Crystal & Symmetry & Functional & Remark & Result \\
\hline
trigonal CaAl2C2 & P-3m1 & r2SCAN meta-GGA & - & mass per unit volume 3.03 g/cm^3; E_compound − E_competing phases -90 meV per atom; atomisation energy per atom 5.26 eV atom⁻¹ \\
trigonal Bi6Al5IrTe6O36 & P321 & r2SCAN meta-GGA & - & mean atomic volume 13 Å3/atom \\
orthorhombic SrNd2Os3Si9 & Fmm2 & r2SCAN meta-GGA & 4f moments left out & magnetization M 0.0 μB/atom \\
trigonal KBa2BiI2 & P-3m1 & r²SCAN+rVV10 & - & shear modulus of elasticity 11 GPa; Young's modulus 27 GPa \\
Co2TaTe2 & Pnma & HSE06 hybrid DFT & - & calculated band-gap energy 0.0 eV \\
triclinic AgInGa4Se8 & P1 & r²SCAN+rVV10 & - & E_form -0.6 eV atom⁻¹ \\
tetragonal Li2CuVS4(102) surface & I-42m & r2SCAN meta-GGA & - & surface energy 0.3 J/m2 \\
tetragonal Nb2N3(001) surface & P-4m2 & r2SCAN meta-GGA & - & WF 5.3 eV \\